First-principles data

Compound  Case  Theory  Remark  Desorption energy of the etch product [eV]
F-terminated m-ZrO₂(1̄11) (18.0 F nm⁻²)  reaction ZrH4* → Zr vacancy + ZrH4(g) at a top Zr atom (originally bonded to 6 F; already out on the surface, 6.4 Å from its lattice site), after surface restructuring, in a cell of 1.33 nm²  r2SCAN+rVV10  not checked against measurements; includes a rearrangement of the surface; the surface has many rebuilt forms, and lower ones may exist; the surface is metastable, as it has a lower form  4.32